DFT results

1. Cd4KAs3 [R-3m, rhombohedral], neutral K vacancy, 32-atom supercell, referenced to the pure elements: MACE-MPA-0 (machine-learned potential) defect formation enthalpy ΔHf 1.80 eV